Computed values

[DFT (r2SCAN)] TaNbAsP in No. 1: unit cell dimension a = 3.409 Å, lattice constant b = 6.272 Å, c-axis length = 6.742 Å
[r2SCAN+SOC] ordered Zr0.25Ti0.75Pd3 in No. 123, Zr_Pd^× (site 1 of 5), 32-atom cell, μi = μi(pure element) (remark: doubtful: it includes the strain energy of another functional's geometry): E_form = 2.10 eV
[BEEF-vdW] Sc2PBi in No. 166, (11-20)-oriented surface, 5.7 Å thick (remark: doubtful: it includes the strain energy of another functional's geometry): surface energy σ = 1.15 J/m2
[DFT (r2SCAN)] Ta5Mo2 in No. 166, (0001)-oriented surface, 19.5 Å thick: electron work function = 3.61 eV
[DFT (PBEsol)] BaGa3Al4 in No. 123 (remark: doubtful): mean density of states in a window of roughly ±0.4 eV centred on EF = 0.265 states/eV per atom
[hybrid DFT (HSE06)] SnBiSbTe4 in No. 10, two-dimensional structure, 1-layer slab: electron affinity χ = 4.17 eV
[hybrid DFT (HSE06)] Hf5C4N in No. 12, (110)-oriented surface, 12.3 Å thick: calculated band gap Eg = 0.00 eV
[rev-vdW-DF2] Sc4Pd2AgIn in R-3m, (10-10) surface, 6.8 Å film: electron work function = 3.70 eV
[PET-OMat-S (machine-learned potential)] ε-dititanium nitride, (001)-oriented surface, 7.5 Å thick: surface energy σ = 2.55 J/m2
[hybrid DFT (HSE06)] Sc4FeGa, (010) thin film, ca. 12 Å thick, in the ordered crystal's own setting: mean density of states in a window of roughly ±0.2 eV centred on EF = 0.596 states/eV per atom
[HISS] Fe2Al in No. 141, (110)-oriented surface, 5.0 Å thick: mean density of states in a window of roughly ±0.2 eV centred on EF = 0.273 states/eV per atom, electron spin polarization in an energy window around EF = 13.50 %, maximum spin magnetic moment on a single atom = 3.178 Bohr magnetons
[DFT (r2SCAN)] In5GaP4As2 in No. 115, Sb_P (next to 4 In), 1 in every 8 substituted: unit cell dimension a = 4.203 Å, c-axis length = 17.90 Å, average bond length at the dopant site (4 nearest neighbors) = 2.754 Å, change in average atomic volume = 2.720 %
[DFT (r2SCAN)] MgLa2Al in P4/mmm: formation energy = -0.26 eV per atom
[r2SCAN+rVV10] CrMoCN in No. 156, (11-20)-oriented surface, 4.2 Å thick: electron work function = 4.32 eV
[optB86b-vdW] Rh2Sn in No. 62, (001)-oriented surface, 16.0 Å thick: electron work function = 4.75 eV
[DFT (PBEsol)] LiFePb2O6, (010) film, about 8 Å thick (on the ordered crystal's own axes) (remark: not the ground state): mean density of states in a window of roughly ±0.2 eV centred on EF = 0.224 states/eV per atom, electron spin polarization in an energy window around EF = 8.46 %, maximum spin magnetic moment on a single atom = 2.870 Bohr magnetons
[hybrid DFT (HSE06)] Nb4N5 in No. 87, (100)-oriented surface, 6.8 Å thick (remark: doubtful: it includes the strain energy of another functional's geometry): surface energy σ = 1.91 J/m2
[hybrid DFT (HSE06)] Ru2Co2NiSi10, (110) film, about 9 Å thick (on the ordered crystal's own axes), with Ir for the outermost Co (remark: doubtful: this k-mesh is coarse for a metal): electron work function = 4.96 eV
[HSE06+D3] Sc2O2ClBr in No. 25, two-dimensional structure, 2 ML: average electron effective mass = 1.13 m_0
[DFT-LDA] χ-WCo3, Ir_W, 1 in every 6 substituted: mean density of states in a window of roughly ±0.4 eV centred on EF = 1.092 states/eV per atom, electron spin polarization in an energy window around EF = -0.08 %, total magnetic moment per cell = 5.258 Bohr magnetons, maximum spin magnetic moment on a single atom = 0.358 Bohr magnetons
[hybrid DFT (HSE06)] MgZnAg4Si2S8 in No. 38: mass density = 4.043 g/cc, ⟨dNN⟩ = 2.276 Å, unit cell dimension a = 7.606 Å, lattice constant b = 7.598 Å, c-axis length = 11.85 Å, mean bond length at the Mg site for 4-fold coordination = 2.460 Å
[rVV10] Nb2Pt3S8Se2 in No. 164, Bi_Se, 1 in every 6 substituted: mean density of states in a window of roughly ±0.4 eV centred on EF = 0.386 states/eV per atom
[DFT (PBEsol)] Al3B2As5 in No. 160, (11-20)-oriented surface, 7.5 Å thick: surface energy σ = 0.62 J/m2
[rMS-RPBEl] Ga5AlN4P2 in No. 143, V_N^× (next to 1 Al and 3 Ga), 36-atom cell, μi = μi(pure element) (remark: doubtful: it includes the strain energy of another functional's geometry): E_form = 2.64 eV
[SOGGA] YScCSe in No. 186, (11-20)-oriented surface, 9.0 Å thick: electron affinity χ = 3.66 eV
[hybrid DFT (HSE06)] Rb2TeCl4I2 in No. 87: formation energy = -1.18 eV per atom
[DFT (r2SCAN)] La2CoRhO6 in No. 148, (11-20)-oriented surface, 11.2 Å thick: electron affinity χ = 4.92 eV
[DFT (r2SCAN)] Fe3CoNi, (11-20) film, about 7 Å thick, with Ru for the outermost Fe: mean density of states in a window of roughly ±0.2 eV centred on EF = 0.727 states/eV per atom, electron spin polarization in an energy window around EF = -55.52 %, maximum spin magnetic moment on a single atom = 2.992 Bohr magnetons
[rev-vdW-DF2] HfRe2S3Se2Te in No. 8: formation energy = -0.70 eV per atom
[PET-OMat-S (machine-learned potential)] Ta3VW2 in P4/mmm: modulus of rigidity (Hill average) = 49.73 GPa, Young's modulus (Voigt–Reuss–Hill average) = 138.4 GPa, elastic stiffness c11 = 298.0 GPa, elastic stiffness c12 = 167.4 GPa, elastic stiffness c13 = 170.8 GPa, elastic stiffness c33 = 298.7 GPa
[DFT-LDA] VMo3 in Immm, (010) surface, 10.9 Å film: electron work function = 5.08 eV
[DFT (PBEsol)] TiNbGaAl in No. 47: mean density of states in a window of roughly ±0.4 eV centred on EF = 0.557 states/eV per atom